Simulation summary

Cu2TeS3 (Cc, no. 9) by r2SCAN+rVV10 => volume per atom 19.8 A^3/atom
NaCaNi2N2 (P-4m2, no. 115) by r2SCAN meta-GGA => electrical resistivity due to phonon scattering at 300 K in the direction of highest conductivity, calculated with r²SCAN 2.30 uOhm cm, resistivity ratio of the least conductive to the most conductive direction at the r2SCAN level 131.76, r2SCAN electron-phonon resistivity at 77 K in the Ziman approximation 0.26 uOhm cm, phonon-limited temperature coefficient of resistivity α (300 K) 0.48 % per K, r2SCAN Drude scattering time τ at 300 K 68.1 fs, Drude plasma frequency calculated with r2SCAN 4.57 eV
Cs2LaIO6 (Fm-3m) by HSE06 hybrid DFT => computed band-gap energy 4.12 eV
scheelite yttrium(III) phosphate by r2SCAN meta-GGA => D_calc 4.70 g/cm^3, ΔE vs. competing phases 67 meV per atom, cohesive energy (E_coh) 6.38 eV/atom [expt.: YPO4 (xenotime (zircon type), I41/amd): density = 4.307 g/cm³ (299 K, X-ray density, X-ray diffraction)]
CsPO2S (P2_1/c, no. 14) by r2SCAN+rVV10 => volume per atom 22.3 A^3/atom
antiperovskite Mn3ZnN (Pm-3m) by r2SCAN, from the Fermi surface => average plasma frequency ω_p 1.92 eV
MgPdAl2 (Fm-3m, no. 225) by r2SCAN meta-GGA => net magnetic moment μ 0.00 μB/atom
Na2TlLuO4 (P2/m, no. 10), temperature: 300 by Boltzmann equation in PET-MAD (on a structure that the potential relaxed and DFT didn't) => directionally averaged lattice contribution to the thermal conductivity at 300 K (MLFF + BTE) 6.00 W/(m K), lattice thermal conductivity along the most conductive direction at 300 K from the Boltzmann transport equation with a machine-learned potential 7.90 W/(m K), Boltzmann-transport lattice thermal conductivity κ_l along the poorest-conducting direction at 300 K from a machine-learned force field 3.40 W/(m K), anisotropy factor κ_lat(max)/κ_lat(min) at T = 300 K from the BTE with MLIP force constants 2.34, isotopically pure mean κ_L at 300 K (MLIP, BTE) 6.00 W/(m K), MLIP-BTE average phonon linewidth normalized by frequency at 300 K 3.6 %
Ac4PbBi3 (Pm-3m, no. 221) by r2SCAN+rVV10 => volume per atom 40.4 A^3/atom
Mg4Rh3Sb (Im-3m) by r2SCAN meta-GGA => volume per atom 16.3 A^3/atom
Cu3Si5P8 (C2) by r2SCAN meta-GGA => formation enthalpy -0.26 eV/atom
BaMn2P2 (I4/mmm) by r2SCAN+rVV10 => largest principal effective mass of holes 1.60 mₑ, VB1–VB2 splitting at the VBM 0.22 eV, minimum interband spacing to the next-higher band over near-edge electron states 0.22 eV, minimum VB1–VB2 splitting over states near the VBM 0.04 eV